Simulation summary

V_O near the a-ZrO2/a-SiO2 interface, interface 2, depth 4.0 Å into a-ZrO2, 3 zirconium neighbors by HSE (remark: one site in one model; a nearby site is lower; a lower state of another sort isn't counted; a lower structure may be missing; this method missed its lab check; includes rebonding) => vertical level above valence band of amorphous ZrO2 (charge +2 to +1) 4.18 eV, relaxation energy after the vertical transition (charge +2 to +1) 1.19 eV, vertical level above valence band of amorphous ZrO2 (charge +1 to +2) 1.76 eV, relaxation energy after the vertical transition (charge +1 to +2) 1.23 eV, mass-weighted displacement ΔQ between the charge states (+2/+1) 6.1 amu^½ Å